Calculated properties

compound  symmetry  system  functional  remark  result
TiSi2  Fddd  randomly located hydrogen interstitial defects (H_i), 6.2 per 100 lattice sites  GGA-PBEsol  -  density ρ 4.14 g/cc; ΔV/V0 vs. the defect-free crystal with equal site count (uncertainty ≥ 0.5 percentage points) 1.2 %
w-AlN:Gd with Gd at 8.33% of cation sites  -  (0001) film at -1% biaxial strain, one quasi-random Al44Gd4N48 cell  r2SCAN+rVV10  -  density ρ 3.985 g/cc; ω_eff,⊥ of the polar phonons (⊥ c) 646 cm-1; effective polar phonon frequency (∥ c) 580 cm-1
monoclinic (P21/c) ZrO2 with Al on 6.25% of the cation sites and compensating vacancies on 1.56% of the O sites  -  clamped to the polar phase's (001) plane at +3% biaxial strain, in its own lowest orientation, one quasi-random Zr30Al2O63 cell  r2SCAN+rVV10  -  density ρ 5.571 g/cc; effective polar vibrational mode frequency 343 cm-1
polar orthorhombic ZrO2 (space group Pca2_1) with 6.25% of the cations replaced by In and 6.25% by Ta  -  stress-free, one quasi-random Zr28In2Ta2O64 cell  r2SCAN+rVV10  -  density ρ 6.402 g/cc; effective polar vibrational mode frequency 304 cm-1
solid C12H28O4Si (SMILES CC(C)O[Si](OC(C)C)(OC(C)C)OC(C)C)  -  molecular crystal, space group I41/a, 2 formula units per primitive cell  rev-vdW-DF2  -  density ρ 1.140 g/cc; lattice constant a 7.972 Å; lattice constant c 24.241 Å; lowest optic mode frequency at the Brillouin-zone centre 36 cm-1
RhAl  Pm-3m  randomly located oxygen interstitial defects (O_i), 6.1 per 100 lattice sites  GGA-PBEsol  -  density ρ 7.92 g/cc; ΔV/V0 vs. the defect-free crystal with equal site count (uncertainty ≥ 0.5 percentage points) 5.4 %
t-Hf0.5Zr0.5O2:Lu (P42/nmc) with 18.8% Lu on the cation sublattice and 4.69% charge-compensating V_O on the O sublattice  -  stress-free, one quasi-random Hf13Zr13Lu6O61 cell  r2SCAN+rVV10  nearer to cubic than to tetragonal  density ρ 8.599 g/cc; effective polar vibrational mode frequency 244 cm-1
solid-phase Mo2(O2CCF3)4  -  molecular crystal, space group P-1, 1 formula unit per primitive cell  rev-vdW-DF2  -  density ρ 2.676 g/cc; lowest optic mode frequency at the Brillouin-zone centre 38 cm-1
wurtzite Al0.75Sc0.25N with In on 2.08% of the cation sites  -  stress-free, one quasi-random Al35Sc12InN48 cell  r2SCAN+rVV10  -  density ρ 3.471 g/cc; ω_eff,⊥ of the polar phonons (⊥ c) 622 cm-1; effective polar phonon frequency (∥ c) 518 cm-1
tetragonal (P42/nmc) ZrO2 with Lu on 12.5% of the cation sites and compensating vacancies on 3.12% of the O sites  -  stress-free, one quasi-random Zr28Lu4O62 cell  r2SCAN+rVV10  -  density ρ 6.558 g/cc; effective polar vibrational mode frequency 248 cm-1
solid FeRu2(CO)12  -  molecular crystal, space group Aea2, 4 formula units per primitive cell  rev-vdW-DF2  -  density ρ 2.390 g/cc; shortest lattice parameter 11.639 Å; median of the three unit-cell edge lengths 12.754 Å; longest cell axis length 22.248 Å
solid Sn(C9H18NO)(hmds) (C9H18NO has SMILES CC(C)(C)N=C([O-])C(C)(C)C)  -  molecular crystal, space group P21/c, 4 formula units per primitive cell  rev-vdW-DF2  -  density ρ 1.363 g/cc; lattice parameter along the unique axis 14.699 Å
t-ZrO2:Y (P42/nmc) with 18.8% Y on the cation sublattice and 4.69% charge-compensating V_O on the O sublattice  -  stress-free, one quasi-random Zr26Y6O61 cell  r2SCAN+rVV10  nearer to cubic than to tetragonal  density ρ 5.925 g/cc; effective polar vibrational mode frequency 248 cm-1
Ti-doped monoclinic Hf0.5Zr0.5O2 (P21/c) with 12.5% of cation sites substituted  -  clamped to the polar phase's (111) plane at 0% biaxial strain, in its own lowest orientation, one quasi-random Hf14Zr14Ti4O64 cell  r2SCAN+rVV10  the monoclinic phase is strongly distorted  density ρ 7.474 g/cc; effective polar vibrational mode frequency 278 cm-1
polar orthorhombic (Pca21) ZrO2 with Mg on 3.12% of the cation sites and compensating vacancies on 1.56% of the O sites  -  (111) film at +2% biaxial strain, one quasi-random Zr31MgO63 cell  r2SCAN+rVV10  -  density ρ 5.780 g/cc; effective polar vibrational mode frequency 279 cm-1
monoclinic ZrO2, space group P21/c, doped with gallium (12.5% of cation sites) and containing 3.12% compensating oxygen vacancies  -  clamped to the polar phase's (111) plane at +2% biaxial strain, in its own lowest orientation, one quasi-random Zr28Ga4O62 cell  r2SCAN+rVV10  -  density ρ 5.885 g/cc; effective polar vibrational mode frequency 328 cm-1
t-ZrO2:Be (P42/nmc) with 3.12% Be on the cation sublattice and 1.56% charge-compensating V_O on the O sublattice  -  clamped to the polar phase's (111) plane at +2% biaxial strain, in its own lowest orientation, one quasi-random Zr31BeO63 cell  r2SCAN+rVV10  the tetragonal cell is distorted, and is tetragonal only on average  density ρ 5.849 g/cc; effective polar vibrational mode frequency 256 cm-1
polar orthorhombic (Pca21) HfO2 with Y on 6.25% of the cation sites and Nb on 6.25% of the cation sites  -  stress-free, one quasi-random Hf28Y2Nb2O64 cell  r2SCAN+rVV10  -  density ρ 9.945 g/cc; effective polar vibrational mode frequency 305 cm-1
Sc/Cl co-substituted polar orthorhombic ZrO2, Sc at 3.12% of the cation sublattice and Cl at 1.56% of the anion sublattice  -  stress-free, one quasi-random Zr31ScO63Cl cell  r2SCAN+rVV10  -  density ρ 5.954 g/cc; effective polar vibrational mode frequency 302 cm-1
polar orthorhombic (Pca21) HfO2 with Ca on 6.25% of the cation sites and compensating vacancies on 3.12% of the O sites  -  (111) film at -2% biaxial strain, one quasi-random Hf30Ca2O62 cell  r2SCAN+rVV10  -  density ρ 10.191 g/cc; effective polar vibrational mode frequency 316 cm-1
amorphous W2C  -  -  r²SCAN  not checked against measurements; a learned potential made the glass  density 16.52 g/cm³; rough bulk modulus 310 GPa
Mg-Ta co-doped wurtzite AlN with 16.7% Mg and 8.33% Ta on the cation sites  -  (0001) film at +1% biaxial strain, one quasi-random Al36Mg8Ta4N48 cell  r2SCAN+rVV10  -  density ρ 3.983 g/cc; ω_eff,⊥ of the polar phonons (⊥ c) 619 cm-1; effective polar phonon frequency (∥ c) 553 cm-1
monoclinic (P21/c) ZrO2 with Sc on 12.5% of the cation sites and F on 6.25% of the anion sites  -  stress-free, one quasi-random Zr28Sc4O60F4 cell  r2SCAN+rVV10  -  density ρ 5.580 g/cc; effective polar vibrational mode frequency 351 cm-1
NiSi  Pnma  P randomly substituted for Si, 3.1 per 100 lattice sites, or 6% of the Si sites  GGA-PBEsol  -  density ρ 6.12 g/cc; ΔV/V0 vs. the defect-free crystal with equal site count (uncertainty ≥ 0.5 percentage points) -0.3 %
polar orthorhombic ZrO2 (space group Pca2_1) with 3.12% of the cations replaced by In and 3.12% by Nb  -  stress-free, one quasi-random Zr30InNbO64 cell  r2SCAN+rVV10  -  density ρ 6.081 g/cc; effective polar vibrational mode frequency 304 cm-1
w-Al0.67Sc0.33N:Y with Y at 8.33% of cation sites  -  (0001) film at -1% biaxial strain, one quasi-random Al28Sc16Y4N48 cell  r2SCAN+rVV10  -  density ρ 3.623 g/cc; ω_eff,⊥ of the polar phonons (⊥ c) 588 cm-1; effective polar phonon frequency (∥ c) 479 cm-1
polar orthorhombic (Pca21) Hf0.5Zr0.5O2 with Y on 6.25% of the cation sites and compensating vacancies on 1.56% of the O sites  -  (111) film at +3% biaxial strain, one quasi-random Hf15Zr15Y2O63 cell  r2SCAN+rVV10  -  density ρ 7.767 g/cc; effective polar vibrational mode frequency 255 cm-1
w-Al0.75Sc0.25N:B with B at 8.33% of cation sites  -  (0001) film at -3% biaxial strain, one quasi-random Al32Sc12B4N48 cell  r2SCAN+rVV10  -  density ρ 3.435 g/cc; ω_eff,⊥ of the polar phonons (⊥ c) 606 cm-1; effective polar phonon frequency (∥ c) 585 cm-1
wurtzite AlN with Zn on 16.7% of the cation sites and Ti on 16.7% of the cation sites  -  (0001) film at +3% biaxial strain, one quasi-random Al32Zn8Ti8N48 cell  r2SCAN+rVV10  -  density ρ 3.757 g/cc; ω_eff,⊥ of the polar phonons (⊥ c) 569 cm-1; effective polar phonon frequency (∥ c) 485 cm-1
monoclinic Hf0.5Zr0.5O2 (P21/c) alloyed with Gd and Ta at 6.25% and 6.25% of the metal sites, respectively  -  stress-free, one quasi-random Hf14Zr14Gd2Ta2O64 cell  r2SCAN+rVV10  -  density ρ 8.147 g/cc; effective polar vibrational mode frequency 339 cm-1
solid Al2(C3H7S)6 (C3H7S has SMILES CC(C)[S-])  -  molecular crystal, space group P-1, 1 formula unit per primitive cell, an ordered model of a disordered crystal  rev-vdW-DF2  -  density ρ 1.207 g/cc
Cu  Fm-3m  P randomly substituted for Cu, 12.0 per 100 lattice sites  GGA-PBEsol  -  density ρ 8.62 g/cc; ΔV/V0 vs. the defect-free crystal with equal site count (uncertainty ≥ 0.5 percentage points) 2.0 %